Computed values

GLLB-SC predicts that B3 beryllium selenide has a hole mass (harmonic mean over directions) of 0.385 m_e.

GGA-PBEsol gives Mg₃Al₃In₂ScO₁₂ in Cm, No. 8 (remark: doubtful) a hole mass (harmonic mean over directions) of 2.314 m_e.

GGA-PBE predicts that lithium selenate in P2₁/c, No. 14 (remark: doubtful) has a hole mass (harmonic mean over directions) of 6.830 m_e.

r²SCAN gives GeCSi₁₀ in Cm, No. 8 a hole mass (harmonic mean over directions) of 0.238 m_e.

PBEsol+D3 predicts that CdCaF₄ in Pmmn, No. 59 (remark: doubtful) has a hole mass (harmonic mean over directions) of 2.829 m_e.

PBE+D3 gives ordered Mg₀.₅Zn₀.₅Cl₂ in C2/m, No. 12 (remark: doubtful) a hole mass (harmonic mean over directions) of 1.365 m_e.

GGA-PBEsol gives ordered In₀.₄Ga₀.₄Al₀.₂As in Cm, No. 8 (remark: doubtful: the gap is so narrow that the bands may be inverted) a hole mass (harmonic mean over directions) of 0.051 m_e.

rev-vdW-DF2 gives CdCl2 in R-3m (remark: doubtful) a hole mass (harmonic mean over directions) of 1.282 m_e.

r²SCAN+D3(BJ) gives ordered Sn₀.₅Ge₀.₅SeS in P2/m, No. 10 (remark: doubtful) a hole mass (harmonic mean over directions) of 0.858 m_e.

GGA-PBE predicts that ordered Hf₀.₅Zr₀.₅PCl in Pm, No. 6 (remark: doubtful) has a hole mass (harmonic mean over directions) of 1.454 m_e.

r²SCAN predicts that HfSiC₂ in R3m, No. 160 (remark: doubtful) has a hole mass (harmonic mean over directions) of 1.289 m_e.

LDA gives ordered Hf₀.₇₅Zr₀.₂₅S₂ in P3̄m1, No. 164 a hole mass (harmonic mean over directions) of 0.722 m_e.

GLLB-SC gives ordered Cd₀.₂₅Mg₀.₇₅Se₀.₂₅Te₀.₅S₀.₂₅ in Pmm2, No. 25 (remark: doubtful) a hole mass (harmonic mean over directions) of 0.674 m_e.

GGA-PBE gives SiGe3N4O2 in P1 (remark: doubtful) a hole mass (harmonic mean over directions) of 2.551 m_e.

LDA gives ordered Hf₀.₈Zr₀.₂Se₂ in C2/m, No. 12 (remark: doubtful: the gap is so narrow that the bands may be inverted) a hole mass (harmonic mean over directions) of 0.218 m_e.

LDA gives HfZrO4 in P-4m2 (remark: doubtful) a hole mass (harmonic mean over directions) of 1.710 m_e.

LDA predicts that ordered Al₀.₂₅In₀.₅Ga₀.₂₅N in Cm, No. 8 has a hole mass (harmonic mean over directions) of 0.307 m_e and an energy of mixing from In3GaN4 and Al3GaN4 in the Cm structure of 38.08 meV/atom.

GGA-PBEsol gives ordered Na₁.₅Li₀.₅CrO₄ in Amm2, No. 38 a hole mass (harmonic mean over directions) of 3.119 m_e and an energy of mixing from Na2CrO4 and Li2CrO4 in the Cmcm structure of 14.81 meV/atom.

LDA gives ordered Zn₀.₅Cd₀.₅CO₃ in R3̄, No. 148 a hole mass (harmonic mean over directions) of 1.621 m_e and an energy of mixing from CdCO3 and ZnCO3 in the R-3c structure of -0.140 meV/atom.

GGA-PBEsol gives Hf2Sn2SeS7 in P1 (remark: doubtful: the gap is so narrow that the bands may be inverted) a hole mass (harmonic mean over directions) of 0.445 m_e.

GGA-PBEsol gives TiSiC₂ in P6₃mc, No. 186 (remark: doubtful) a hole mass (harmonic mean over directions) of 1.576 m_e.

r²SCAN+D3(BJ) gives an atomically thin sheet of hexagonal H₂CdO₂ (4 layers) (remark: doubtful) a hole mass (harmonic mean over directions) of 1.063 m_e.

GGA-PBE predicts that an atomically thin sheet of orthorhombic germanium selenide (1 layer) (remark: doubtful) has a hole mass (harmonic mean over directions) of 0.190 m_e.

PBEsol+D3(BJ) predicts that La8O4SeS7 in P1 (remark: doubtful) has a hole mass (harmonic mean over directions) of 0.860 m_e.